Calculated properties

| Compound | Space group | Method | Result | expt. |
|---|---|---|---|---|
| LaPtP | P63/mmc | r2SCAN | formation energy -1.55 eV per atom | - |
| half-Heusler TiNiGe | F-43m | r2SCAN | calculated least direct gap 1.65 eV | - |
| MnGe | P63/mmc | r2SCAN | density 6.51 g/cm³; cohesive energy 3.68 eV/atom; states at Fermi level 0.267 per eV per atom | - |
| ZrSiO4 | P2/c | r2SCAN | calculated band gap 4.57 eV | ZrSiO4 (phase not stated): band gap 6.5 eV |